At the v2-sregTM level, Te_P (site 1 of 3) in Ca2Ir3RhP4 (C222) (1 out of 12) shows a density of states within about 0.4 eV of the Fermi level of 0.475 states/eV per atom.
At the hybrid DFT (HSE06) level, v_V^{0} (site 1 of 4) in HfV8Mo3 (P3m1) (36-atom supercell, referenced to the pure elements) (remark: doubtful: it includes the strain energy of another functional's geometry) shows a formation energy of 3.1 eV.
At the DFT (r2SCAN) level, ordered Cd0.25Hg0.75S (Pmn21) shows a lattice constant a of 8.380 Å, a lattice constant b of 7.259 Å and a lattice constant c of 6.838 Å.
According to DFT (r2SCAN), a (11-20)-oriented surface of Hf2ZrC2N (P3m1) (9.8 Å thick layer) has a density of states within about 0.2 eV of the Fermi level of 0.284 states/eV per atom.
At the hybrid DFT (HSE06) level, Mn_Al in RuAl2 (I4/mmm) (1 out of 32) (remark: doubtful: the moment doesn't fit the electron count, so bands are partly filled on this k-mesh) shows a calculated gap between filled and empty levels of 0.000 eV, a net spin moment of the cell of 5 μB and a largest spin moment on one atom of 4.241 μB.
At the hybrid DFT (HSE06) level, Fe_Cu (site 2 of 2) in CaMg6Cu6 (C2/m) (1 out of 12) shows a density of states within about 0.4 eV of the Fermi level of 0.336 states/eV per atom, a spin polarisation near the Fermi level of 0.12 %, a net spin moment of the cell of 2.762 μB and a largest spin moment on one atom of 3.126 μB.
According to hybrid DFT (HSE06), a (110)-oriented surface of CoGaGe (F-43m) (7.9 Å thick layer) has a calculated band gap of 0.0 eV.
According to SG4, a (010)-oriented surface of Cs2Tl3Cl5 (C2/m) (9.1 Å thick layer) (remark: doubtful: it includes the strain energy of another functional's geometry) has a surface energy of 0.1 J/m².
According to r2SCAN+SOC, Na_Ca in CaRh2Ge2 (I4/mmm) (1 out of 5) (remark: doubtful: it includes the strain energy of another functional's geometry) has a substitution energy of 1.6 eV.
According to DFT (LDA), the (101) surface of Ti3GaN (P4/mbm) (13.5 Å film) has a density of states within about 0.2 eV of the Fermi level of 0.911 states/eV per atom.
According to hybrid DFT (HSE06), N_As^{0} (site 2 of 2) in GaAl2N2As (P3m1) (48-atom supercell) has a density of states within about 0.4 eV of the Fermi level of 0.054 states/eV per atom.
According to DFT (r2SCAN), O_i^{0} in Cd5HgSe4Te2 (P3m1) (36-atom supercell) has a largest shift of a host atom of 1.182 Å.
At the hybrid DFT (HSE06) level, a (100)-oriented surface of RaMnSbF (P4/nmm) (6.7 Å thick layer) (remark: not the ground state) shows a calculated band gap of 0.0 eV.
At the DFT (r2SCAN) level, a (010)-oriented surface of ordered GeS0.5Te0.5 (P21/m) (8.0 Å thick layer) shows an electron affinity of 4.2 eV.
At the DFT (r2SCAN) level, BaSrMg2Bi4 (I4mm) shows a volume of 33 Å³ per atom.
At the r2SCAN+D3(BJ) level, Ta2CrS6 (P-31m) shows a volume of 19 Å³ per atom.
At the DFT (r2SCAN) level, a (11-20)-oriented surface of AcScTeO6 (P312) (10.7 Å thick layer) shows an electron affinity of 3.9 eV.
According to optB86b-vdW+U, In_Mn in manganous sulfide (I-4m2) (1 out of 16) has a net spin moment of the cell of 4.014 μB and a largest spin moment on one atom of 4.449 μB.
At the DFT (PBEsol) level, Zr_Co in CoPt3 (Pm-3m) (1 out of 8) shows a density of states within about 0.4 eV of the Fermi level of 1.296 states/eV per atom, a spin polarisation near the Fermi level of -42.95 % and a largest spin moment on one atom of 2.008 μB.
According to MACE-MPA-0 (machine-learned potential), O_i^{0} in Ta15Ru (Pm-3m) (ruthenium-rich, 32 atoms/cell) has a formation energy of -2.4 eV.
According to DFT (PBEsol), a (11-20)-oriented surface of zinc telluride (P6422) (9.2 Å thick layer) has an electron affinity of 4.2 eV. Experimentally, ZnTe (cubic, F-43m) has an electron affinity of 3.5 eV.
According to DFT (PBEsol), a (110)-oriented surface of Ti4TaRu3Al2 (P4mm) (8.5 Å thick layer) has a density of states within about 0.2 eV of the Fermi level of 0.671 states/eV per atom.
According to HSEsol, a (10-10)-oriented surface of Y2ZrIr3 (P63/mmc) (4.9 Å thick layer) has a density of states within about 0.2 eV of the Fermi level of 0.711 states/eV per atom.
At the DFT (r2SCAN) level, La2Pd4InAl (P-3m1) shows a density of states within about 0.2 eV of the Fermi level of 0.502 states/eV per atom.